Computed values

HSE06+D3 run on InGaAlTe3 in No. 8, (001) plane strained biaxially by +2.4% finished: distance from tellurium to the furthest atom in its first coordination sphere = 2.860 angstrom, strain perpendicular to the (001) plane = -0.482 %
PBEsol run on Mg2AuInS4 in No. 121 finished: electron effective mass = 0.16 mₑ
HSE06 run on AlB3N2P2, free-standing 2D crystal finished: computed lowest direct band-gap energy E_dir = 3.287 eV, in-plane ⟨Y2D⟩ = 193.1 N/m
PET-OMAD-S (machine-learned potential) run on SrIn in No. 166, starting from the CuPt-type structure finished: c11 = 34.04 GPa, c12 = 14.72 GPa, c13 = 17.68 GPa, c33 = 63.24 GPa, c44 = 19.51 GPa, energy per atom referenced to the R-3m structure = 141.8 meV atom⁻¹
PBEsol run on ordered Si0.5Ge0.375Sn0.125 in No. 25, (010) plane strained biaxially by +4.5% finished: strain energy = 44.58 meV atom⁻¹, average in-plane stress (tensile positive) = 6.487 GPa
r2SCAN run on CuPt-ordered GaP0.5As0.5, under an applied pressure of 0.5 GPa finished: lowest zone-center optical phonon frequency (negative if imaginary) = 74.32 cm⁻¹
PET-OMat-S (machine-learned potential) run on AgCu4NiAl2 in No. 6 (remark: without LO-TO splitting) finished: top zone-centre optical mode = 297 cm⁻¹
PBEsol run on IrCo2Pt2 in No. 85 finished: atomic volume = 13.1 Å³/atom
HSE06 run on Cs3Rb2CuBiSb in No. 160, under an applied pressure of 4 GPa finished: electron effective mass = 0.47 mₑ
PBEsol run on Cr4Ru in I4/m, -3% biaxial strain in the (100) plane finished: atomic volume = 11.3 Å³/atom
rMS-RPBEl run on HfFeAl5 in No. 123, -3.6% biaxial strain in (110), no Poisson relaxation (remark: doubtful: the average over energy may be far from the value at the Fermi level itself, and can even change the other way) finished: density of electronic states g(E) within roughly 0.2 eV on either side of the Fermi level = 0.376 states/eV per atom
DD-RSH-CAM run on ScB4Sb5 in No. 82 finished: computed lowest direct band-gap energy E_dir = 1.627 eV